the gas-phase oxidative addition RuH2(PF3)3 + SiH2Cl2 → RuH3(SiHCl2)(PF3)3
functional: PBE0-D3(BJ)//ωB97X-D3(BJ)
remark: the same calculation in ωB97M-V missed its lab check on transition metals' reaction enthalpies
heat of reaction ΔH at 298 K: -142.4 kJ/mol

V_O–2H complex near the a-Al2O3/β-Ga2O3(-201) interface, 3.1 Å into the a-Al2O3 from interface 1
functional: HSE06
remark: one site in one model; a lower structure may be missing; the passivant doesn't stay bonded at the defect; its depth differs with its charge; not checked against measurements
passivation reaction energy (negative if exothermic) exchanging atoms with H2 molecules (Fermi level at mid-gap of β-Ga2O3): -2.08 eV

a regular Si-N bond near the interface of nitrided SiO2 on the polar faces of 4H-SiC, 0.3 Å into the amorphous SiO2 from interface 1, the Si face, (0001), of 4H-SiC against nitrided SiO2, total charge 0, reaction: among the atoms of Si-N + HCl, a step that breaks Si-C and Cl-H and forms Si-Cl, Si-C and N-H
functional: HSE06
remark: one path at one site in one model; a more direct path may be much lower; more than one step, with one saddle converged; the reactants have a lower arrangement; not checked against measurements
forward energy barrier: 0.36 eV

gallium zinc oxide (amorphous, 1 Ga per 1 Zn), O atom (bonded to 2 Ga and 1 Zn; 2.84 Å from the defect) at an O vacancy holding one H (charge +1; as H on metal; the missing O was bonded to 1 Ga and 2 Zn; nearest metals Ga at 1.7 Å, Zn at 2.0 Å, Zn at 2.2 Å, Zn at 2.9 Å and Zn at 3.8 Å)
functional: r²SCAN
remark: not checked against measurements; a learned potential made the glass; without the cell's charged background, about 0.2 eV higher per unit of positive charge; with the core hole its sign may differ
initial-state oxygen 1s core-electron binding energy minus its mean value in the film without defects: 0.13 eV
initial-state O 1s core-level binding energy shift relative to the same atom in the defect-free structure: 0.26 eV